At the RPBE-D3//r²SCAN+rVV10 level, Si₂H₆ adsorbed on hydroxylated m-ZrO₂(1̄11), 4.5 bridging OH nm⁻² (molecular adsorption, coverage 0.75 nm⁻²) (remark: not checked against measurements; a bond of the surface opens) shows an adsorption energy (negative if bound) of -0.45 eV.
According to RPBE//rev-vdW-DF2, the reaction Mo(CH2CHCH2)Cp(CO)2* → Mo(CH2CHCH2)Cp(CO)* + CO* on Mo(110) precovered with 1.7 CH2CHCH2 per nm² (in-plane cell area 1.75 nm²) (remark: an adsorbed state may be short-lived) has a barrier height from the adsorbed reactant to the transition state of 0.19 eV.
According to PBE0-D3(BJ)//ωB97X-D3(BJ), the gas-phase dissociative ionization e⁻ + triazole → C2H2N3 (SMILES C1=NC=N[N]1) + H⁺ + 2 e⁻ (parent molecule: 1,2,4-triazole) has a thermodynamic energy threshold E_thr at 0 K of 18.25 eV.
At the DFT-r2SCAN level, an In atom (bonded to 6 O; 2.64 Å from the defect) at interstitial H (charge +1; as a hydroxyl; nearest metals Ga at 2.6 Å, In at 2.6 Å, Ga at 2.7 Å, In at 2.8 Å and In at 3.0 Å) in amorphous In-Ga-Zn oxide (In:Ga:Zn = 2:3:1) (remark: such values missed their lab check, which had only other elements; a learned potential made the glass) shows a nuclear quadrupole interaction constant C_Q(¹¹⁵In) of 191 MHz and an electric-field-gradient (EFG) asymmetry η of 0.65.
According to DFT-r2SCAN, a Ga atom (bonded to 4 O; 3.59 Å from the defect) at interstitial H (charge +1; as a hydroxyl; nearest metals Ga at 2.3 Å, Zn at 2.4 Å, Ga at 3.3 Å, Zn at 3.3 Å and Zn at 3.4 Å) in amorphous In-Ga-Zn-O (In:Ga:Zn = 1:3:2) (remark: such values missed their lab check; a learned potential made the glass) has a C_Q(⁷¹Ga) of -12.8 MHz and an electric-field-gradient (EFG) asymmetry η of 0.74.
At the r²SCAN+rVV10 level, one NO molecule in borophosphosilicate glass with three B and two P to 14 Si (modelled as Si28B6P4O75) (at one cell's bottleneck, in a ring of 7 Si, 1 B, 3 P and 11 O atoms, centred 2.27 Å from the nearest atom of the undisturbed glass, closest contact O to O 2.57 Å, at the transition state) (remark: the glass is a bond-switching model; the search can miss sites where the gas takes an electron or reacts) shows a guest harm. vib. freq. (highest, glass fixed) of 1970 cm^-1, a 2nd highest harmonic vibrational wavenumber of the guest in the rigid glass of 260 cm^-1, a 3rd highest harmonic frequency of the guest (host atoms fixed) of 190 cm^-1, a 4th highest harmonic vibrational wavenumber of the guest in the rigid glass of 150 cm^-1 and a 5th highest harmonic vibrational wavenumber of the guest in the rigid glass of 120 cm^-1.
At the DFT (LDA) level, wurtzite Al₀.₆₇Sc₀.₃₃N co-doped with Mg (4.17% of cation sites) and Ti (4.17% of cation sites) (fully relaxed, single Al₂₈Sc₁₆Ti₂Mg₂N₄₈ SQS) shows an ε11^S (static, ⊥ c) of 10.14 and a static relative permittivity εr along c at constant strain of 15.00.
At the ωB97M-V//ωB97X-D3(BJ) level, the gas-phase dissociative electron attachment e⁻ + HNiPr2 → NHiPr + iPr⁻ (parent molecule: diisopropylamine) (remark: not checked against measurements) shows a thermodynamic energy threshold E_thr at 0 K of 3.70 eV.
At the HSE06-D3//r²SCAN+rVV10 level, GaMe3 adsorbed on a free monolayer of h-BN (molecular adsorption, coverage 0.74 nm⁻²) (remark: not checked against measurements) shows an adsorption energy (negative if bound) of -0.53 eV.
At the r²SCAN-D4//ωB97X-D3(BJ) level, e + AsO₂Cl → Cl + AsO₂+ + 2e (dissociative ionization, gas phase) (remark: not checked against measurements) shows a thermodynamic energy threshold E_thr at 0 K of 13.43 eV.
At the optB88-vdW//rev-vdW-DF2 level, monatomic iodine adsorbed on the (100) facet of CoSi terminated by both Co and Si after uptake of 7.7 oxygen adatoms per square nanometer (in-plane cell area 1.17 nm²) (remark: the same calculation in rev-vdW-DF2 missed its lab check on clean surfaces; the surface itself rearranges; the layer rearranges into a lower form than its reference; the layer has a lower arrangement that the search missed) shows an adsorption energy E_ads (negative = bound) of -2.56 eV and a shift in adsorption energy vs. the clean surface (positive if weaker) of 0.12 eV.
According to RPBE, C11b MoSi₂ with Mg substituted on Si sites at the (112)[11̄0] symmetric tilt grain boundary (Γ = 1/0.82 atoms/nm²) (remark: not checked against measurements; the solute relaxes over 1 Å off that site) has a ΔE_seg for the lowest-energy segregation site, bulk MoSi₂ substitutional reference (negative = attractive) of -0.54 eV.
At the HSE06 on r²SCAN geometries level, a Zn atom (bonded to 4 O; 2.38 Å from the defect) at interstitial H (charge -1; as a hydroxyl; nearest metals Ga at 2.3 Å, Zn at 2.4 Å, Zn at 2.5 Å, Zn at 2.5 Å and In at 3.1 Å) in amorphous In-Ga-Zn-O (In:Ga:Zn = 1:1:2) (remark: such values missed their lab check; a learned potential made the glass; it may ionize in a larger cell; metals trap two of the electrons, and in HSE06 such forms are almost never as stable as charge +1) shows a C_Q (e²qQ/h) of ⁶⁷Zn of -19.2 MHz.
At the LAK on r²SCAN geometries level, an O atom (bonded to 3 In; 3.85 Å from the defect) at an O vacancy (charge +2; the missing O was bonded to 3 In; nearest metals In at 2.3 Å, In at 2.6 Å, In at 2.6 Å, Zn at 2.9 Å and In at 2.9 Å) in amorphous In-Ga-Zn-O (In:Ga:Zn = 5:1:3) (remark: such values missed their lab check; a learned potential made the glass) shows a C_Q(¹⁷O) of 5.93 MHz.
According to PBE0-D3(BJ)//ωB97X-D3(BJ), e + NbF₅(OH₂) → F + NbF₄(OH₂)+ + 2e (dissociative ionization, gas phase) (remark: not checked against measurements) has a thermodynamic energy threshold E_thr at 0 K of 12.53 eV.
At the DFT-r2SCAN level, a freestanding 1.97-nm-diameter nanowire oriented along the [111] direction of Nb (space group #229) (periodic cell containing 48 atoms) (remark: not checked against measurements) shows an energy per atom relative to the bulk crystal at 0 K of 0.533 eV atom⁻¹ and a surface excess energy based on nominal area at 0 K of 2.30 J m-2.
According to r²SCAN + T-matrix and Boltzmann transport, the Naᵢ defect in wurtzite AlN (space group #186) (defects of charge +1 at 1 × 10²⁰ cm⁻³, no scattering by free electrons or holes) (remark: this method missed its lab check on dopants that give free carriers; the defect's scattering is probably a little low) has a lattice thermal conductivity perpendicular to the c axis at 300 K of 224 W/(m·K) and a c-axis lattice thermal conductivity κL at 300 K of 198 W/(m·K).
At the DFT-r2SCAN level, an O atom (bonded to 2 In and 2 Zn; 3.52 Å from the defect) at an O vacancy (charge +2; the missing O was bonded to 1 In, 1 Ga and 2 Zn; nearest metals Zn at 1.9 Å, In at 2.4 Å, Zn at 2.8 Å, Ga at 2.8 Å and Ga at 3.6 Å) in amorphous In-Ga-Zn oxide (In:Ga:Zn = 2:1:1) (remark: such values missed their lab check; a learned potential made the glass; includes a lasting rearrangement of the glass) shows a C_Q(¹⁷O) of 1.71 MHz and an electric-field-gradient (EFG) asymmetry η of 0.30.
According to B2GP-PLYP-D3(BJ)//ωB97X-D3(BJ), electron-impact ion-pair formation from gas-phase AlF₂ giving AlF⁺ and F⁻ (remark: not checked against measurements) has a thermodynamic energy threshold E_thr at 0 K of 10.76 eV.
At the HISS level, Si_3≡Si• + F near the SiO₂/Si(001) interface (located in Si, interface 2 at a distance of 0.8 Å) (remark: one site in one model; the site was built around H, so may be tight; a lower structure may be missing; not checked against measurements) shows an E(products) − E(reactants) for passivation by atom exchange with molecular F₂, with εF at silicon midgap of -5.02 eV and a passivation reaction energy ΔEr (products minus reactants, HF source, 1/2 H₂ by-product, EF at mid-gap of Si) of -1.97 eV.
According to B3LYP-D4/C-PCM, the second transition state in the aqueous oxidation of the Si-Ge bond of SiHF2-GeH3 (a cluster model of SiGe) by peracetic acid (3 further explicit waters, etchant at 1 mol/L, multistep oxidation; at this point: Ge-O forms, Si-Ge breaks, O-O breaks and H transfer) has a Si-Ge bond distance (bond to the leaving group) of 2.486 Å and an imaginary frequency magnitude of 387 cm^-1.
According to optB88-vdW//rev-vdW-DF2, IrSi(011) (Si termination, axes b < a < c) with a NH adlayer (in-plane cell area 1.57 nm²) (remark: not checked against measurements; the surface itself rearranges; the thin slab's top layer has slid) has an adlayer formation energy per adsorbate at 13.3/nm², with gaseous NH₃ and H₂ as reference states of 0.36 eV.
At the RPBE at r²SCAN's lattice level, interstitial H next to interstitial H in alpha-Al2O3 (space group R-3c) (charge +2, C1 symmetry, local vibrational mode: the 2nd highest of 6, mainly a stretch of O-H) (remark: rough, as the stretch pulls hard on its neighbours) shows a harmonic frequency ω of 3100 cm^-1.
At the r²SCAN+rVV10 level, polar orthorhombic (Pca21) Hf0.5Zr0.5O2 with Ti on 6.25% of the cation sites ((001) film at +1% biaxial strain, one quasi-random Hf15Zr15Ti2O64 cell, uniform polarization reversal with the polar and spacer layers swapping roles) shows a transition-state cell volume normalized per cation site of 34.02 Å³ and a calculated energy band gap (at the transition state) of 3.1 eV.